DFT results

At the rev-vdW-DF2 level, an adlayer of CN on Al/Ni-terminated NiAl(110) (0.94 nm² cell) (remark: not checked against measurements; may be far too high, as forms that rebuild the surface were set aside) shows an average formation energy ΔE_form per adsorbed species at 12.8 adsorbates/nm², with gaseous CH4, NH3 and H2 as references of 3.27 eV.
At the RPBE//rev-vdW-DF2 level, an adlayer of Me-amd on Ru(10-11) (1.59 nm² cell, Me-amd: N,N'-dimethylacetamidinate) (remark: not checked against measurements) shows an average formation energy ΔE_form per adsorbed species at 0.6 adsorbates/nm², with gaseous CH4, NH3 and H2 as references of 4.51 eV, an average formation energy ΔE_form per adsorbed species at 1.3 adsorbates/nm², with gaseous CH4, NH3 and H2 as references of 4.67 eV, an average formation energy ΔE_form per adsorbed species at 1.9 adsorbates/nm², with gaseous CH4, NH3 and H2 as references of 4.80 eV, an average formation energy ΔE_form per adsorbed species at 2.5 adsorbates/nm², with gaseous CH4, NH3 and H2 as references of 4.94 eV, an average formation energy ΔE_form per adsorbed species at 3.2 adsorbates/nm², with gaseous CH4, NH3 and H2 as references of 5.14 eV and an average formation energy ΔE_form per adsorbed species at 3.8 adsorbates/nm², with gaseous CH4, NH3 and H2 as references of 5.70 eV.
According to r²SCAN+rVV10//rev-vdW-DF2, a MeCp* layer on Rh(111) (1.57 nm² cell) (remark: not checked against measurements; a forced packing, past saturation; the slab's lower magnetic state isn't used) has an integral formation energy per adsorbate at 4.5 nm⁻², CH4(g)/H2(g) references of 6.32 eV.
At the optB88-vdW//rev-vdW-DF2 level, N/C49-TiSi2(021) (atomic adlayer, Si-terminated substrate, a < c < b) (1.36 nm² cell) (remark: not checked against measurements; the surface itself rearranges) shows an average formation energy per adsorbed species at 9.6 per square nanometre, relative to N2 in the gas phase of -1.06 eV.
According to r²SCAN+rVV10//rev-vdW-DF2, the (110) facet of CoSi2, Co/Si-terminated, with adsorbed NH2 (1.21 nm² cell) (remark: not checked against measurements; the surface itself rearranges; at best metastable in rev-vdW-DF2; a forced packing, past saturation) has an integral formation energy per adsorbate at 14.8 nm⁻², NH3(g)/H2(g) references of -0.08 eV.
At the optB88-vdW//rev-vdW-DF2 level, an acetylacetonate (acac) adlayer on Ni/Si-terminated NiSi(111) (1.16 nm² cell, acac: acetylacetonate) (remark: not checked against measurements; lies above a mixture of thinner and denser layers in rev-vdW-DF2) shows an average formation energy ΔE_form per adsorbed species at 3.5 adsorbates/nm², with gaseous CH4, H2O and H2 as references of 3.71 eV.
According to optB88-vdW//rev-vdW-DF2, an adlayer of atomic P on Al/Rh-terminated RhAl(110) (1.01 nm² cell) (remark: not checked against measurements) has an integral formation energy per adsorbate at 13.8 nm⁻², PH3(g)/H2(g) references of -0.59 eV, an integral formation energy per adsorbate at 14.8 nm⁻², PH3(g)/H2(g) references of -0.54 eV and an integral formation energy per adsorbate at 15.8 nm⁻², PH3(g)/H2(g) references of -0.45 eV.
According to RPBE//rev-vdW-DF2, CH3C adsorbed on Ir(211) (1.09 nm² cell) has an integral formation energy per adsorbate at 8.2 nm⁻², CH4(g)/H2(g) references of 1.85 eV, an integral formation energy per adsorbate at 9.1 nm⁻², CH4(g)/H2(g) references of 2.06 eV and an integral formation energy per adsorbate at 11.0 nm⁻², CH4(g)/H2(g) references of 2.46 eV.
At the RPBE//rev-vdW-DF2 level, an adlayer of SiCl on Mo(110) (1.12 nm² cell) (remark: lies above a mixture of thinner and denser layers in rev-vdW-DF2) shows an average formation energy ΔE_form per adsorbed species at 11.6 adsorbates/nm², with gaseous SiH4, HCl and H2 as references of -0.90 eV.
At the rev-vdW-DF2 level, adsorbed CHC on the Si-terminated (112) surface of tetragonal MoSi2 (1.24 nm² cell) (remark: not checked against measurements; the surface itself rearranges; at best metastable in rev-vdW-DF2; a forced packing, past saturation; may be far too high, as forms that rebuild the surface were set aside) shows an integral formation energy per adsorbate at 14.5 nm⁻², CH4(g)/H2(g) references of 4.16 eV.
According to RPBE//rev-vdW-DF2, N(CH3)2 adlayer on the Si-terminated Mo3Si (110) facet (1.35 nm² cell) (remark: not checked against measurements) has an average formation energy ΔE_form per adsorbed species at 0.7 adsorbates/nm², with gaseous CH4, NH3 and H2 as references of 2.15 eV, an average formation energy ΔE_form per adsorbed species at 1.5 adsorbates/nm², with gaseous CH4, NH3 and H2 as references of 2.16 eV, an average formation energy ΔE_form per adsorbed species at 2.2 adsorbates/nm², with gaseous CH4, NH3 and H2 as references of 2.18 eV, an average formation energy ΔE_form per adsorbed species at 3.0 adsorbates/nm², with gaseous CH4, NH3 and H2 as references of 2.19 eV, an average formation energy ΔE_form per adsorbed species at 3.7 adsorbates/nm², with gaseous CH4, NH3 and H2 as references of 2.35 eV and an average formation energy ΔE_form per adsorbed species at 4.4 adsorbates/nm², with gaseous CH4, NH3 and H2 as references of 2.49 eV.
According to optB88-vdW//rev-vdW-DF2, an adlayer of atomic F on N-terminated ε-TaN(10-11) (1.12 nm² cell) (remark: not checked against measurements; the surface itself rearranges) has an average formation energy per adsorbed species at 14.3 per square nanometre, relative to F2 in the gas phase of -4.13 eV.
According to RPBE//rev-vdW-DF2, CH3C adlayer on the Si-terminated TaSi2 (10-12) facet (1.53 nm² cell) (remark: not checked against measurements) has an integral formation energy per adsorbate at 0.7 nm⁻², CH4(g)/H2(g) references of 2.03 eV, an integral formation energy per adsorbate at 2.6 nm⁻², CH4(g)/H2(g) references of 2.08 eV, an integral formation energy per adsorbate at 3.9 nm⁻², CH4(g)/H2(g) references of 2.20 eV, an integral formation energy per adsorbate at 4.6 nm⁻², CH4(g)/H2(g) references of 2.32 eV, an integral formation energy per adsorbate at 6.5 nm⁻², CH4(g)/H2(g) references of 2.61 eV and an integral formation energy per adsorbate at 9.2 nm⁻², CH4(g)/H2(g) references of 3.00 eV.
According to optB88-vdW//rev-vdW-DF2, CH3CH(CH2)CH3 adlayer on the Al-terminated Al3Ti (110) facet (1.4 nm² cell) (remark: not checked against measurements; at best metastable in rev-vdW-DF2; may be far too high, as forms that rebuild the surface were set aside) has an integral formation energy per adsorbate at 6.4 nm⁻², CH4(g)/H2(g) references of 3.09 eV.
According to RPBE//rev-vdW-DF2, an adlayer of Me-amd on Si-terminated MnP-type RhSi(011) (axes b < a < c) (1.58 nm² cell, Me-amd: N,N'-dimethylacetamidinate) (remark: not checked against measurements) has an average formation energy ΔE_form per adsorbed species at 0.6 adsorbates/nm², with gaseous CH4, NH3 and H2 as references of 4.40 eV, an average formation energy ΔE_form per adsorbed species at 1.3 adsorbates/nm², with gaseous CH4, NH3 and H2 as references of 4.51 eV, an average formation energy ΔE_form per adsorbed species at 1.9 adsorbates/nm², with gaseous CH4, NH3 and H2 as references of 4.71 eV, an average formation energy ΔE_form per adsorbed species at 2.5 adsorbates/nm², with gaseous CH4, NH3 and H2 as references of 4.87 eV, an average formation energy ΔE_form per adsorbed species at 3.2 adsorbates/nm², with gaseous CH4, NH3 and H2 as references of 5.18 eV and an average formation energy ΔE_form per adsorbed species at 3.8 adsorbates/nm², with gaseous CH4, NH3 and H2 as references of 5.56 eV.